{"formula": "α-quartz O2Si", "case": "(As_Si–Al_Si) defect complex, in its lowest form at each charge", "xc": "r²SCAN", "remark": "the pair may not be bound; not checked against measurements", "lowest principal value of the elastic dipole tensor for q = -2, EF = E_VBM (positive = expansive) [eV]": -1.0, "elastic dipole P_mid (intermediate eigenvalue, positive for outward expansion of the crystal), charge -2, EF = VBM [eV]": 4.2, "most positive principal value of the elastic dipole tensor for charge state -2, Fermi level pinned at the VBM (positive for an expansive defect) [eV]": 15.8}
{"formula": "product complex of the gas-phase ligand exchange Ti(CH3)CpCl2 + Al(CH3)3 → Ti(CH3)2CpCl + Al(CH3)2Cl", "case": "singlet", "xc": "ωB97M-V//ωB97X-D3(BJ)", "remark": "not checked against measurements", "ΔH_298 with respect to the isolated reactants [kJ/mol]": -69.5}
{"formula": "wurtzite AlN", "case": "Li_Al, net spin 2 μB at charge 0 and 1 μB at charge -1", "xc": "HISS", "remark": "such barriers missed their lab check, and real ones can be far lower", "Marcus activation energy for hole capture by the defect in charge state -1 [eV]": 0.09}
{"formula": "Si", "sg": "Fd-3m", "case": "hafnium on the silicon site at the undissociated screw dislocation, Burgers vector 1/2⟨110⟩, line along ⟨110⟩, core structure: glide set, reconstructed with a double period, one defect per 15.4 Å of line", "xc": "r²SCAN", "shortest interatomic distance from Hf in the bulk crystal (charge state 0) [Å]": 2.58, "net charge on the hafnium atom from Löwdin population analysis, for the bulk defect with total charge 0 [e]": 0.87, "relaxation volume Ω_rel in the bulk for charge state 0 [Å³]": 14.7}
{"formula": "oxygen vacancy near the SiO2/Si(110) interface", "case": "2.6 Å into the amorphous SiO2 from interface 2, at a site bonded to 2 Si", "xc": "HISS", "remark": "one site in one model; shallow levels aren't counted", "q for all EF within the Si band gap [e]": 0.00}
{"formula": "C-type O3Y2", "case": "Ni_Y, on the Y site with 6 O neighbours at a mean 2.28 Å, net spin 1 μB at charge 0 and 2 μB at charge -1", "xc": "HSE06", "remark": "the host also self-traps holes; from an extrapolated curve; such barriers missed their lab check, and real ones can be far lower", "classical hole capture barrier at charge -1 from the configuration coordinate diagram [eV]": 0.01, "Marcus activation energy for hole capture by the defect in charge state -1 [eV]": 0.00}
{"formula": "m-HfO2", "case": "(V_O–C_O) defect complex, on the O site with 4 Hf neighbours at a mean 2.20 Å and the O site with 3 Hf neighbours at a mean 2.08 Å, net spin 0 μB at charge +2 and 1 μB at charge +1, in a metastable form at charge +1", "xc": "r²SCAN", "remark": "it has rearranged away from the named sites; one charge is never the lowest (negative U); one vibration describes it poorly; such values missed their lab check", "Huang–Rhys factor S for relaxation in charge state +2 from the geometry of charge state +1": 58, "accepting-mode phonon energy ħΩ for charge state +2, along the +2/+1 configuration coordinate [meV]": 19, "accepting-mode phonon energy ħΩ for charge state +1, along the +2/+1 configuration coordinate [meV]": 25}
{"formula": "rock-salt MgO", "case": "Sn_Mg, net spin 1 μB at charge +1 and 0 μB at charge 0", "xc": "DD-r2SCAN", "remark": "one charge is never the lowest (negative U); from an extrapolated curve; such barriers missed their lab check, and real ones can be far lower", "Eb,n (classical, CC diagram, q = +1 before capture) [eV]": 0.45}
{"formula": "zincite (OZn)", "case": "(Mg_Zn–Al_Zn) defect complex, charge +1, Cs symmetry, local vibrational mode: the 9th highest of 9, in a phonon gap", "xc": "r²SCAN", "fractional contribution of the defect's magnesium atom to the kinetic energy of the mode": 0.04, "tilt of the defect Al atom's oscillation direction away from the c-axis [deg]": 55}
{"formula": "Al(CH3)2Cl adsorbed on Al-terminated γ-TiAl(110) precovered with 17.5 Al per nm²", "case": "1.37 nm² cell", "xc": "rev-vdW-DF2", "remark": "this method missed its lab check on clean surfaces; an adsorbed state may be short-lived", "adsorption energy (negative values indicate binding) [eV]": -1.11, "adsorption energy difference from the bare surface (positive if weaker) [eV]": 0.19}
{"formula": "HfN", "sg": "Fm-3m", "case": "freestanding (100) thin film (t = 0.68 nm), 3 atomic layers, 300 K, current along [001]", "xc": "PBEsol on rescaled r2SCAN geometries", "remark": "not checked against measurements", "width-normalised Sharvin conductance GSh/W [G₀/nm]": 7.66, "ballistic electrical conductance divided by cross-section area [×10¹⁵ S/m²]": 0.882, "ballistic conductance per unit area normalised by its bulk value": 0.818, "conductivity normalised by its bulk value at the same constant τ": 0.696}
{"formula": "β-Si3N4(0001) surface with 6.0 NH2/nm² and 6.0 NH/nm²", "case": "reaction N-SiH2(NEt2)* + NH3 + NH3 → N-SiH2(NH2)* + HNEt2 + NH3 (co-reactant's ligand exchange; following N-H* + SiH2(NEt2)2 → N-SiH2(NEt2)* + HNEt2; the grafted Si is bonded to one NH of the surface), 1.50 nm² cell", "xc": "r2SCAN+rVV10", "remark": "this method missed its lab check on barriers", "reaction barrier with respect to the adsorbed initial state [eV]": 1.13, "ΔETS (vs. separated reactants) [eV]": 0.43, "transition-state energy relative to the adsorbed products [eV]": 1.05}
{"formula": "non-crystalline In–Ga–Zn oxide with [In]:[Ga]:[Zn] = 1:2:1", "case": "O atom (bonded to 2 Ga and 2 Zn; 3.75 Å from the defect) at interstitial H (charge +1; as a hydroxyl; nearest metals Zn at 2.4 Å, Ga at 2.5 Å, In at 2.7 Å, Zn at 2.8 Å and Zn at 2.9 Å)", "xc": "r²SCAN", "remark": "not checked against measurements; a learned potential made the glass; without the cell's charged background, about 0.2 eV higher per unit of positive charge; with the core hole its sign may differ", "initial-state O 1s binding energy relative to the average for oxygen in the defect-free film [eV]": 0.20, "initial-state chemical shift of the O 1s XPS binding energy from the same atom's defect-free value [eV]": 0.09}
{"formula": "Se-for-anion substituted Pca21 Hf0.5Zr0.5O2, 3.12% of the anion sites", "case": "stress-free, one quasi-random Hf16Zr16O62Se2 cell, uniform polarization reversal with oxygen crossing the cation planes, through Pbcm", "xc": "r²SCAN", "remark": "the same calculation in r2SCAN+rVV10 missed its lab check; real films switch at far lower fields", "Ec (intrinsic, max. path slope, forward) [MV/cm]": 12.2, "intrinsic switching field from the maximum slope of the energy path, backward [MV/cm]": 12.3}
{"formula": "bare monoclinic ZrO2(001)", "case": "ordered monolayer of the carboxylic acid C7H6O2 (R-COOH → RCOO* + H*, R = phenyl, H* on a surface anion), 2.48 molecules per nm², 2 per cell", "xc": "optB88-vdW on rev-vdW-DF2 geometries", "remark": "not checked against measurements; the surface may rebuild to a lower form; includes a rearrangement of the surface", "per-molecule reaction energy ΔEr (from the uncoated surface and gaseous reactant, ΔEr < 0 favorable) [eV]": -2.91}
{"formula": "near-interfacial O_i defect in an a-ZrO2/a-Al2O3 stack", "case": "5.1 Å into the amorphous Al2O3 from interface 2, bonded to 2 O at charge +2, bonded to 3 Al at charge -2", "xc": "TASK", "remark": "one site in one model; the defect moves or rebonds away from this site; not converged with the cell's size; the same calculation in HSE06 missed its lab check", "E(0/-2) − EV, with EV of amorphous ZrO2 [eV]": 1.17}
{"formula": "TaN (33-64) twin boundary (WC type)", "xc": "r²SCAN", "remark": "not checked against measurements; a lower structure may exist", "γGB [J/m^2]": 3.595}
{"formula": "decomposition of adsorbed SiH(CH3)3 to adsorbed SiH(CH3)2 and adsorbed CH3 on Mo(110) with 10.7 preadsorbed O atoms per nm²", "case": "1.12 nm² cell", "xc": "optB88-vdW//rev-vdW-DF2", "remark": "the same calculation in rev-vdW-DF2 missed its lab check on clean surfaces' barriers; the layer has a lower arrangement that the search missed; a lower path, on which other bonds change too, may exist; the clean surface's value is doubtful; further bonds break past the saddle", "transition-state destabilization relative to the clean surface, both energies referenced to the gas (positive = less stable) [eV]": 0.26}
{"formula": "non-crystalline In–Ga–Zn oxide with [In]:[Ga]:[Zn] = 5:1:6", "case": "O atom (bonded to 4 Zn; 2.99 Å from the defect) at an O vacancy holding one H (charge -1; as H on metal; the missing O was bonded to 1 In and 2 Zn; nearest metals Zn at 1.9 Å, Zn at 2.0 Å, In at 2.4 Å, In at 2.7 Å and Zn at 2.8 Å)", "xc": "LAK on r2SCAN geometries", "remark": "such values missed their lab check; a learned potential made the glass; metals trap two of the electrons, and in HSE06 such forms are almost never as stable as charge +1", "C_Q (e²qQ/h) of ¹⁷O [MHz]": -1.47}
{"formula": "monoclinic Ga2O3", "case": "Au_Ga, on the Ga site with 6 O neighbours at a mean 2.00 Å, net spin 0 μB at charge +2 and 1 μB at charge +1", "xc": "HISS", "remark": "the host also self-traps holes; such values missed their lab check", "vertical photoluminescence energy for hole capture at charge +1 [eV]": 0.42, "vertical absorption energy for exciting a valence band electron to the defect at charge +2 [eV]": 3.31}
{"formula": "ZB InP", "case": "In_P, net spin 0 μB at charge +4 and 1 μB at charge +3", "xc": "DD-r2SCAN + one-dimensional multiphonon theory with HSE06 coupling", "remark": "one charge is never the lowest (negative U); the carrier changes its orbital on the way; one vibration describes it poorly; such values missed their lab check badly, and real capture can be far faster", "hole trapping cross-section at room temperature, direct multiphonon mechanism, trap charge +3 before capture [cm²]": 3.7e-18}
{"formula": "SiF2 adsorbed on the Ir(100) surface", "xc": "detailed balance with unit sticking on RPBE//rev-vdW-DF2", "remark": "the same calculation in rev-vdW-DF2 missed its lab check on binding energies", "desorption rate constant at 200 °C, log10(k/s⁻¹)": -12.6, "desorption rate constant at 300 °C, log10(k/s⁻¹)": -7.5, "desorption rate constant at 400 °C, log10(k/s⁻¹)": -3.9}
{"formula": "4H-CSi", "sg": "P63mc", "case": "(Mg_Si–F_C) defect complex, in its lowest form at each charge", "xc": "HSE06", "remark": "its two charges lie on unlike sites or axes; not checked against measurements", "CTL (+1/-1) referenced to the valence band edge, cell volume changed hydrostatically by -1.5% [eV]": 1.917, "CTL (+1/-1) referenced to the valence band edge, cell volume changed hydrostatically by +1.5% [eV]": 1.891, "CTL (+1/-1) referenced to the valence band edge, -2% in-plane biaxial strain on (001) [eV]": 1.674, "CTL (+1/-1) referenced to the valence band edge, +2% in-plane biaxial strain on (001) [eV]": 1.925, "(+1/-1) charge transition level above the VBM at -1% strain under uniaxial stress along [100], most favorable defect orientation [eV]": 1.778, "(+1/-1) charge transition level above the VBM at +1% strain under uniaxial stress along [100], most favorable defect orientation [eV]": 1.891}
{"formula": "SiH2CH3 adsorbed on Ru/Si-terminated CsCl-type RuSi(110) precovered with 2.1 tmm per nm²", "case": "0.97 nm² cell, tmm: trimethylenemethane", "xc": "r2SCAN+rVV10//rev-vdW-DF2", "remark": "the same calculation in rev-vdW-DF2 missed its lab check on clean surfaces", "formation energy referenced to gas-phase CH4, SiH4 and H2 [eV]": -1.27, "adsorption energy difference from the bare surface (positive if weaker) [eV]": -0.01}
{"formula": "a-In-Ga-O (cation ratio In:Ga = 1:1)", "case": "O atom (bonded to 1 In and 2 Ga; 2.72 Å from the defect) at an O vacancy with one H 2.5 Å away (charge -1; as H on metal; the missing O was bonded to 3 In; the metals nearest to the vacant site are In at 1.6 Å, In at 1.9 Å, In at 2.2 Å, Ga at 3.2 Å and In at 3.5 Å)", "xc": "r²SCAN", "remark": "such values missed their lab check; a learned potential made the glass; metals trap two of the electrons, and in HSE06 such forms are almost never as stable as charge +1", "C_Q (e²qQ/h) of ¹⁷O [MHz]": 6.51, "ηQ": 0.34}
{"formula": "splitting of surface-bound SiCl2 into adsorbed SiCl and one chlorine adatom on the silicon-terminated (110) face of Mo3Si precovered with 8.9 carbon atoms per square nanometer", "case": "1.35 nm² cell", "xc": "optB88-vdW//rev-vdW-DF2", "remark": "the same calculation in rev-vdW-DF2 missed its lab check on clean surfaces' barriers; the saddle has no imaginary mode on a rigid slab; the surface itself rearranges; may include a further rebuilding of the surface; any barrier to entering the layer is left out", "ETS − E(gas-phase reactant) [eV]": -1.58}
{"formula": "a-In-Zn-O (cation ratio In:Zn = 5:1)", "case": "O atom (bonded to 3 In and 1 Zn; 3.84 Å from the defect) at interstitial H (charge -1; as H on metal; nearest metals In at 1.8 Å, In at 1.9 Å, In at 2.1 Å, Zn at 3.1 Å and In at 3.4 Å)", "xc": "r²SCAN", "remark": "not checked against measurements; a learned potential made the glass; the structure isn't a minimum in HSE06; usually not the lowest form at this charge; without the cell's charged background, about 0.2 eV higher per unit of positive charge; with the core hole its sign may differ", "initial-state O 1s binding energy relative to the average for oxygen in the defect-free film [eV]": 0.98, "initial-state chemical shift of the O 1s XPS binding energy from the same atom's defect-free value [eV]": 0.11}
{"formula": "gaseous CoEt(CO)3", "case": "name: tricarbonyl(ethyl)cobalt", "xc": "binary-encounter-Bethe (BEB) theory on G0W0 levels//ωB97X-D3(BJ)", "remark": "not checked against measurements", "50 eV total electron ionisation (EI) cross-section [Å²]": 16.6, "70 eV total electron ionisation (EI) cross-section [Å²]": 18.5, "100 eV total electron ionisation (EI) cross-section [Å²]": 18.9, "200 eV total electron ionisation (EI) cross-section [Å²]": 16.4, "500 eV total electron ionisation (EI) cross-section [Å²]": 10.5, "1000 eV total electron ionisation (EI) cross-section [Å²]": 6.58}
{"formula": "hydroxylated (1-102) surface of α-Al2O3 with OH coverages of 4.1 nm⁻² (terminal) and 4.1 nm⁻² (bridging)", "case": "O atom (bonded to H and C, and to Al of the surface; accepting an H bond from O, donating an H bond to O) of intact adsorbed EtOH, coverage 0.82 per nm²", "xc": "r2SCAN on r2SCAN+rVV10 geometries", "atoms-in-molecules (AIM) charge on O in the ground state [e]": -1.33, "net Bader charge of the core-ionized oxygen atom, core-hole charge included [e]": -0.80, "core-hole-induced increase in the adsorbate's Bader electron count (overestimates CT)": 0.17}
{"formula": "rutile O2Ti", "case": "Mn_Ti, net spin 4 μB at charge +1 and 3 μB at charge 0", "xc": "HISS", "remark": "the same atoms are lower as another defect; depends on the cell's size; such values missed their lab check", "vertical emission energy for radiative electron capture at charge state +1 [eV]": 2.00}
{"formula": "Si2H6* → 2 SiH3* on acac-precovered Ru(0001) (2.5 acac/nm²)", "case": "1.59 nm² cell, acac: acetylacetonate", "xc": "harmonic transition-state theory on RPBE//rev-vdW-DF2", "remark": "an adsorbate has partly split; an adsorbed state may be short-lived; it may split as it lands", "log10(k1/s⁻¹), forward step, T = 200 °C": 13.0, "log10(k1/s⁻¹), forward step, T = 300 °C": 13.1, "log10(k1/s⁻¹), forward step, T = 400 °C": 13.1}
{"formula": "H-terminated diamond(111), one H per top-layer C atom", "case": "etch step (*C)3CH + HF(g) → (*C)3CF + H2(g) (HF replacing H), 0.88 nm² cell", "xc": "r2SCAN+rVV10", "remark": "its k-points omit Γ, so the gap may be too wide", "E_LUMO of the reacted slab (E_vac = 0, any gas product removed) [eV]": -0.87}